We ran HSE06@PBE on HgZnSSe [R3m] and found that its theoretical smallest direct gap is 1.209 eV.
When an ultrathin sheet of HfSeTe (under an in-plane biaxial strain of +2%) is calculated with PBE, the theoretical smallest direct gap is 0.831 eV.